DFT results

We ran HSE06 (partly with r2SCAN force constants) + T-matrix and Boltzmann transport on the O vacancy in indium gallium zinc oxide (space group R3m) (ordered cell, site: O (nearest neighbors 1 Zn, 3 In), charge state: +2, defect conc.: 1e20 cm^-3, carrier scattering excluded) (remark: the same calculation in r2SCAN missed its lab check on dopants that give free carriers; the defect's scattering is probably a little low; the real, disordered material conducts heat much less well; a lower structure may have been missed; this charge state may not be the stable one) and found that its in-plane (⊥ c) lattice thermal conductivity at 300 K is 22.7 W/m·K and its κph(300 K) along c is 16.6 W/m·K.

We ran HSE06 on r2SCAN geometries on an O atom (bonded to 2 In and 2 Zn; 2.91 Å from the defect) at interstitial H (charge -1; as H on metal; nearest metals Zn at 1.7 Å, In at 1.9 Å, Zn at 2.8 Å, Zn at 2.9 Å and Zn at 3.2 Å) in amorphous phase of In-Ga-Zn-O with 1:3:6 cation stoichiometry (remark: such values missed their lab check; a learned potential made the glass; usually not the lowest form at this charge) and found that its ¹⁷O quadrupolar coupling constant C_Q is 2.44 MHz.